Compound & Space group & Case & Theory & Remark & Result \\
\hline
aqueous complexation of [Cd(C$_2$H$_8$N$_2$)(H$_2$O)$_4$]²⁺ by C$_2$H$_8$N$_2$ yielding [Cd(C$_2$H$_8$N$_2$)$_2$(H$_2$O)$_2$]²⁺ + 2 H$_2$O & - & ligand, in any protonation state: ethylenediamine & ωB97M-V/C-PCM//B3LYP-D4 with no outer waters & the same calculation in ωB97M-V/SMD missed its lab check & base-10 logarithm of the binding constant K at 25 °C 12.1 \\
bare Ir(111) surface & - & Br atom (bonded to Ti) of intact adsorbed TiBr4, areal coverage of 0.98 per square nanometer & RPBE ΔSCF on r²SCAN+rVV10 geometries & its lab check passed, but had no case like this & Br 3d5/2 BE (vs. E$_F$, one-point calibration to experiment) 68.20 eV \\
pristine (110) face of NiAl & - & ordered monolayer of the alkyne C6H10 (R-C≡CH → RCC* + ½ H2, R = butyl), 4.33 molecules/nm², 1 per cell & BEEF-vdW on rev-vdW-DF2 geometries & not checked against measurements & average reaction energy per adsorbate (uncoated surface and gas as reference, negative = favourable) -1.05 eV; work function Φ of the uncoated substrate 4.93 eV \\
the aqueous cleavage of the Si-C bond of Si(OH)2-CH2 in the ring Si(OH)2CH2(SiH2CH2)2 (a cluster model of SiC or SiCO) by HF2⁻ & - & 3 further explicit waters, etchant at 1 mol/L, associative path & PBE0-D3(BJ)/SMD//B3LYP-D4 & this method missed its lab check; the change with temperature is unreliable & per-bond log10 TST rate (rate in s⁻¹) for 1 M etchant at T = 80 °C -11.5 \\
amorphous oxide with a metal composition of In:Ga:Zn = 1:2:1 & - & O atom (bonded to 2 In and 2 Ga; 3.53 Å from the defect) at an O vacancy (charge 0; the missing O was bonded to 1 In and 3 Ga; nearest metals Ga at 1.4 Å, In at 2.0 Å, Ga at 2.3 Å, Ga at 2.6 Å and Ga at 3.5 Å) & LAK on r²SCAN geometries & such values missed their lab check; a learned potential made the glass; the sign means little, as η is near 1 & nuclear quadrupole coupling constant C_Q of ¹⁷O -1.70 MHz \\
α-cristobalite SiO2(101) with 4.9 single silanols per nm² & - & V atom (in C6H13O3V; bonded to 3 O, and to 2 O of the surface) of the adsorbed product of the step O-VO(OiPr)2* + H → O-VO(OiPr)(OCMe2)* + H2 (earlier: VO(OiPr)3 binds at O-H and loses OiPr as iPrOH), coverage 0.61 per nm² & r²SCAN on r²SCAN+rVV10 geometries & the product may have lower forms & net Bader charge of the vanadium atom in the ground state 2.05 e; Bader charge of V with the core hole (hole charge included) 1.89 e; ground-state spin moment localized on V 0.99 μB; local spin moment m$_s$(V) with the core hole present 1.15 μB; Bader electrons gained by the adsorbate upon core-hole creation (overestimates the charge transfer) 0.31 \\
Si$_{0.5}$Ge$_{0.5}$(100) with OH on the Si atom and H on the Ge atom of every dimer, alternating sides along the row & - & band of the bend of OH bonded to Si (mixed with the Si-O stretch of OH bonded to Si; motion of the slab's own bonds; one mode per cell) at the reacting site before the step O-H* + MoO2Cl2 → O-MoO2Cl* + HCl, lateral cell size 1.2 nm² & rev-vdW-DF2 & not checked against measurements; one random arrangement of the alloy & out-of-plane IR intensity per cell 11 km/mol \\
gaseous Si(OMe)3(OiPr) & - & name: isopropoxytrimethoxysilane & G0W0@ωB97X-D3(BJ)//ωB97X-D3(BJ) & - & binding energy of occupied level 7 counted down from the HOMO, degenerate levels counted once 12.9 eV; binding energy of occupied level 8 counted down from the HOMO, degenerate levels counted once 13.2 eV; binding energy of occupied level 9 counted down from the HOMO, degenerate levels counted once 13.7 eV; binding energy of occupied level 10 counted down from the HOMO, degenerate levels counted once 13.9 eV; binding energy of occupied level 11 counted down from the HOMO, degenerate levels counted once 15.0 eV; binding energy of occupied level 12 counted down from the HOMO, degenerate levels counted once 15.2 eV \\
diffusion of the interstitial H along the Σ5 (001) twist grain boundary in diamond-cubic Si & - & charge state -1 & r2SCAN & not checked against measurements; no finite-size charge correction; a filled level lies in the conduction band, so the defect's own charge may not be the cell's & migration barrier along [$\bar{1}$30] 1.16 eV; lowest activation energy for migration along the boundary minus that in the bulk 0.39 eV \\
RuF5* → RuF4* + F* on the Al-terminated RuAl(100) surface with 4.7 C2H5/nm² preadsorbed & - & surface cell area 1.07 nm² & rev-vdW-DF2 & this method missed its lab check on clean surfaces' barriers; the layer rearranges into a higher form than its reference, and a lower one may exist & apparent activation energy relative to the gas-phase reactant -6.95 eV; difference in gas-referenced transition-state energy between the covered and clean surfaces (covered − clean) 1.33 eV \\
amorphous In-Zn oxide (In:Zn = 1:5) & - & O atom (bonded to 3 Zn; to 4 Zn without the defect; 3.85 Å from the defect) at an O vacancy with one H 3.5 Å away (charge -1; as H on metal; the missing O was bonded to 1 In and 3 Zn; the metals nearest to the vacant site are In at 1.6 Å, Zn at 1.9 Å, Zn at 2.6 Å, Zn at 2.6 Å and Zn at 3.0 Å) & HSE06 on r²SCAN geometries & such values missed their lab check; a learned potential made the glass; metals trap two of the electrons, and in HSE06 such forms are almost never as stable as charge +1; includes a lasting rearrangement of the glass & nuclear quadrupole coupling constant C_Q of ¹⁷O 3.66 MHz \\
Ga$_2$O$_3$ in the amorphous state & - & O atom (neighbours Ga at 1.87 Å (which has 3 O), Ga at 1.95 Å (5 O), Ga at 1.95 Å (4 O); 1.91 Å from the defect) at an O vacancy with one H 3.0 Å away (charge 0; as H on metal; the missing O was bonded to 3 Ga; the metals nearest to the vacant site are Ga at 1.2 Å, Ga at 1.8 Å, Ga at 2.5 Å, Ga at 3.1 Å and Ga at 3.2 Å) & r2SCAN & not checked against measurements; a learned potential made the glass; this form is never the stable one in HSE06 & isotropic ¹⁷O hyperfine constant a$_{iso}$ -35.6 MHz; ¹⁷O hyperfine principal value (smallest in magnitude) -20.2 MHz; principal value of A(¹⁷O) with the second-largest magnitude -20.5 MHz; largest-magnitude principal value of the ¹⁷O hyperfine tensor -66.1 MHz \\
one Sb dopant atom occupying a lattice site in the surface plane of FM Ni(111) & - & - & rev-vdW-DF2 & this method missed its lab check on pure metals & substitutional formation energy E$_f$ (μ_Sb from gaseous SbH$_3$ minus 3/2 H$_2$, μ_Ni from ferromagnetic solid Ni) -3.22 eV; segregation energy relative to the equivalent site 4.0 Å below the surface (negative if this site is favored) -1.79 eV \\
clean (10$\bar{1}$0) face of ZnO in the wurtzite structure & - & etch step CF3I(g) → CF3 (on 1 O) + I (on 2 Zn) (CF3I breaking its C-I bond), periodic slab with a lateral area of 1.34 nm² & HSE06-D3(BJ)//r²SCAN+rVV10 & not checked against measurements & reactant adsorption energy (negative if bound) -0.96 eV; ΔE (separated reactants → product) -3.15 eV \\
2H-AlN & - & interstitial C (C$_{\mathrm{i}}$), charge +1, Cs symmetry, local vibrational mode: the only one, mainly a stretch of N-C & r2SCAN & - & Δω$_{harm}$ (¹²C→¹³C at defect C) -35.5 cm-1; Δω$_{harm}$ (¹⁴N → ¹⁵N at an N site 1.24 Å from the defect C) -28.1 cm-1 \\
N-doped antipolar Pbca Hf$_{0.5}$Zr$_{0.5}$O$_2$ (3.12% of anion sites) with charge-compensating vacancies on 1.56% of the O sites & - & in-plane lattice fixed to the polar phase's (001) plane at -2% biaxial strain, most stable orientation of this phase, one Hf$_{16}$Zr$_{16}$O$_{61}$N$_2$ special quasirandom structure & LDA & not checked against measurements & short lattice constant of the pseudocubic cell 4.899 Å; intermediate edge length of the pseudocubic cell 5.090 Å; largest of the three pseudocubic cell lengths 5.204 Å \\
fluorinated monoclinic HfO$_2$($\bar{1}$11) with 18.3 × 10¹⁴ F atoms/cm² & - & one impact of a neutral 25 eV F atom, normal incidence, aimed 0.1 Å from the highest Hf atom, on a line passing 0.54 Å from an F 1.8 Å above the top and 0.10 Å from an Hf at the top, slab at 0 K, depths below the host's highest atom, negative above it & r²SCAN molecular dynamics & one trajectory, not a mean & rise in potential energy 0.6 fs into the simulation -0.02 eV; rise in potential energy 4.5 fs into the simulation -0.07 eV; rise in potential energy 8.5 fs into the simulation 1.01 eV; rise in potential energy 12.9 fs into the simulation 9.30 eV; rise in potential energy 14.4 fs into the simulation 10.65 eV; rise in potential energy 19.7 fs into the simulation 1.25 eV \\
TaAl$_3$ & I4/mmm, no. 139 & interstitial N complexed with a vacant Ta site (N$_{\mathrm{i}}$–Va$_{\mathrm{Ta}}$), D0₂₂ phase & r2SCAN & not checked against measurements & ΔE$_f$ relative to the most stable N site (Al-rich limit set by E$_f$ = 0 for a native defect) 0.00 eV; ΔE$_f$ relative to the most stable N site (Ta-rich limit set by E$_f$ = 0 for a native defect) 1.08 eV; formation energy above that of the most favorable N site, for chemical potentials at the middle of their allowed range 0.00 eV \\
H/Ge(111) at a coverage of one H on every top-layer Ge atom & - & etch step (*Ge)GeH2(OH) → *GeH + GeH(OH)(g) (GeH(OH) leaving), periodic slab with a lateral area of 1.25 nm² & rev-vdW-DF2//r²SCAN+rVV10 & r2SCAN+rVV10 missed its lab check on barriers & activation energy barrier 1.44 eV; effective barrier (largest energy rise from an earlier to a later state along the pathway, including desorption) 1.44 eV \\
Ti$_2$N & P4$_2$/mnm, no. 136 & (100) surface plane, anti-rutile-type structure, 19.7 Å slab, with a stepped cut in a cell of 3.02 × 9.87 Å, on one of the slab's two faces, for the N atom 1.32 Å below the outermost atom & r2SCAN & r2SCAN probably overstates the clean faces' magnetism & Bader charge -1.85 e; shortest nitrogen-titanium distance 2.031 Å; on-site magnetic moment m 0.01 μB \\
amorphous oxide with a metal composition of In:Ga:Zn = 4:2:3 & - & In atom (bonded to 5 O; to 6 O without the defect; 2.45 Å from the defect) at an O vacancy with one H 2.2 Å away (charge -1; as H on metal; the missing O was bonded to 1 In, 1 Ga and 2 Zn; the metals nearest to the vacant site are Zn at 1.4 Å, Ga at 1.5 Å, Zn at 2.0 Å, In at 2.4 Å and Zn at 3.4 Å) & r2SCAN & such values missed their lab check, which had only other elements; a learned potential made the glass; it may ionize in a larger cell; metals trap two of the electrons, and in HSE06 such forms are almost never as stable as charge +1; the sign means little, as η is near 1 & quadrupole coupling constant C_Q of ¹¹⁵In 273 MHz; asymmetry η$_Q$ of the quadrupole coupling tensor 0.98 \\
AlCo & Pm$\bar{3}$m, no. 221 & randomly distributed substitutional Al on Co sites, 12% Co-site defects, equivalent to 6.1 in every 100 lattice sites, spins initialized ferromagnetically & PBEsol & - & root mean square deviation (RMSD) of atomic positions from the lattice sites 0.09 Å; ε₁,max over all cells, relative to the perfect crystal at equal volume, ±2 points 0.4 % \\
hexagonal GaN & - & As substitutional on N complexed with a Fe substitutional on Ga (AsN–FeGa), charge +2, spin 5/2, about Cs symmetry, nucleus: Ga with 4 N at 1.93 to 1.96 Å, 3.27 Å from the atom with the most spin, mean of 4 alike & HSE06 & a state with opposed spins is lower; not HSE06's ground state; the isotropic part lacks core polarization & principal value of A(⁶⁹Ga) closest to zero 6.62 MHz; intermediate-magnitude principal value of the ⁶⁹Ga hyperfine tensor 7.22 MHz; ⁶⁹Ga principal hyperfine coupling constant (largest in magnitude) 10.7 MHz \\
aqueous complexation reaction [HfF$_3$(H$_2$O)$_5$]⁺ + F⁻ = [HfF$_4$(H$_2$O)$_4$]⁰ + H$_2$O & - & - & r²SCAN-D4/SMD//B3LYP-D4 with no outer waters & the same calculation in ωB97M-V/SMD missed its lab check; the method's mean absolute error on like measurements is 10.1 log units; a structure keeps a stray imaginary mode & base-10 logarithm of the binding constant K at 25 °C 20.5 \\
ordered In$_{0.25}$Al$_{0.75}$P & P$\bar{4}$3m, no. 215 & Mo substitutional on Al (MoAl), atomically ordered alloy, growth limit most favourable to defect formation, molybdenum and aluminum chemical potentials of -0.66 and -0.74 eV, respectively, measured from the elements & r²SCAN with HSE06 band edges & the defect may not keep this charge in a larger cell; an unsure finite-size correction; not checked against measurements & charge-state +3 formation energy (E$_F$ at the VB maximum) 1.91 eV \\
aqueous-phase conversion of [Si(C$_2$O$_4$)$_2$(OH)$_2$]²⁻ to [Si(C$_2$O$_4$)$_3$]²⁻ with uptake of one C$_2$H$_2$O$_4$ and release of 2 H$_2$O & - & ligand, in any protonation state: oxalate & ωB97M-V/SMD//B3LYP-D4 with 12 explicit outer waters plus a DLPNO-CCSD(T) correction found without them & not checked against measurements, and ωB97M-V/SMD's mean absolute error on binding constants is 2.5 log units & log K value for the reaction at 25 °C 3.4 \\
uncovered MgO(100) substrate & - & one impact of a neutral 35 eV Ar atom, incident along the normal, aimed at a point 0.1 Å from the highest Mg atom, on a line that passes 0.10 Å from Mg at the top and 0.09 Å from O 2.1 Å below the top, slab at 0 K, depths below the host's highest atom, negative above it & r²SCAN molecular dynamics & the total energy wasn't well conserved; one trajectory, not a mean & E$_k$(projectile) at t = 1 fs 35.03 eV; E$_k$(projectile) at t = 6 fs 35.07 eV; E$_k$(projectile) at t = 11 fs 35.03 eV; E$_k$(projectile) at t = 16 fs 34.13 eV; E$_k$(projectile) at t = 21.3 fs 23.69 eV; E$_k$(projectile) at t = 23.7 fs 12.09 eV \\
InSb (110) surface, otherwise clean & - & reaction CH3* + H* → CH4(g) (recombinative desorption) at two top atoms that face each other across a trough (In-CH3 and Sb-H), 1.80 nm² slab cell & r²SCAN+rVV10 & not checked against measurements & reaction energy including product desorption -1.06 eV; reaction energy to the adsorbed products, before desorption -1.25 eV; desorption energy of the gaseous product 0.20 eV \\
rhombohedral AlLaO$_3$ & R$\bar{3}$c, no. 167 & interstitial Li (Li$_{\mathrm{i}}$), lowest-energy state along the hop path & HSE06 & rough, as the host's stress is far from linear; depends on the cell's size; not checked against measurements & V$_{rel}$ (q = +1, E$_F$ = VBM) 7.1 Å³; relaxation volume at charge +1, Fermi level at the bottom of the conduction band 5.7 Å³ \\
restructured form of amorphous Al$_2$O$_3$ with F & - & recoil ejection of Al from the surface, outward normal recoil of Al (3 Al-O, 1 Al-F surface bonds, depth 2.74 Å below the top atom), cell area 1.11 nm², 0 K & r²SCAN molecular dynamics & not checked against measurements; it probably comes clear as an ion, and the cost of making it neutral is counted; a learned potential made the glass & estimated kinetic energy remaining in the outward motion of Al once free of the surface, given a recoil of 20.64 eV 0.61 eV \\
4H-SiC & - & Mg substitutional on Si complexed with a Mg substitutional on Si (MgSi–MgSi), hk configuration on the Si sublattice, M = 2 μB (q = 0) and 3 μB (q = -1), metastable geometry in the 0 charge state & r2SCAN & may be a broken-symmetry spin state; the spin is unsure; this method missed its lab check & acceptor ionization energy (0/-1) 0.40 eV; (0/-1) CTL below the CBM 2.21 eV \\
bare TiN(100) & - & Ti atom (in C9H21O3Ti; bonded to 3 O, and to N of the surface) of the adsorbed product of the step Ti(OiPr)4 → Ti(OiPr)3* + OiPr*, coverage 0.86 per nm² & PBEsol ΔSCF on r²SCAN+rVV10 geometries & its lab check passed, but had no case like this; not fully relaxed in its magnetic state; the product may have lower forms; less sure for a transition metal in a compound & XPS chemical shift of Ti 2p3/2 from the substrate component 0.04 eV \\